α-cristobalite SiO2(101) with a surface NH2 density of 4.9 nm⁻², etch step (*O)3SiF + H2O(g) → (*O)2SiF(OH) + *OH (H2O breaking the Si-O back bond), 1.63 nm² slab model | HSE06-D3(BJ)//r2SCAN+rVV10 with a CCSD(T) cluster correction (remark: not checked against measurements; the surface is metastable, as it has a lower form) | binding energy of the reactant to the surface (negative if bound): -0.49 eV | product energy relative to the separated reactants: -0.06 eV
otherwise H-passivated Ge(001)-2×1 surface, reaction GeH3Cl(g) → GeH3* + Cl* (dissociative adsorption) at the two atoms of one dimer (bare Ge and bare Ge), lateral cell area of 2.56 nm² | rev-vdW-DF2//r2SCAN+rVV10 (remark: not checked against measurements) | binding energy before reaction (negative if bound): -0.57 eV | reaction energy from separated reactants to product: -1.68 eV